Computed values

Crystal & Symmetry & Case & Method & Energy to give off solid P [eV per P atom] & Mass that the first step gives off as P [%] \\
\hline
LuNi₄P₂ & P4₂/mnm, No. 136 & species: P & r²SCAN & 2.12 & 11.5 \\